Calculated properties

Sr3ZrTi2O9 (Cmmm) / LDA / electron band mass: 0.57 m_0
orthorhombic calcium hafnate (Pnma), biaxial ε$_∥$ = +1.5%, (100) plane / LDA / electron band mass: 0.78 m_0
4H-silicon carbide / PBEsol / electron band mass: 0.35 m_0; vs lab value: electron mass = 0.36 m_e (4H, 300 K)
YScInN$_3$ (C2/m), 16 GPa / WC / electron band mass: 0.38 m_0
SrMgOS (R3m), at 4 GPa / PBEsol / electron band mass: 0.31 m_0
Mg$_2$AsCl (P3m1) / PBEsol / electron band mass: 0.19 m_0
Ba2ScNbO6 (P4/mmm), +3% uniaxial strain along [110] / PBEsol (remark: doubtful) / electron band mass: 0.44 m_0
K3Cl2I (P-6m2), at 4 GPa / r²SCAN / electron band mass: 0.43 m_0